Simulation summary

crystal & system & theory & remark & result \\
\hline
Σ35 (513)[11-2] symmetric tilt grain boundary in rock-salt TiC & - & PBEsol & not checked against measurements & interfacial work of separation 4.38 J/m2 \\
gaseous LaI2 & name: lanthanum diiodide & CCSD(T)//ωB97X-D3(BJ) & - & vertical ionization energy 5.88 eV \\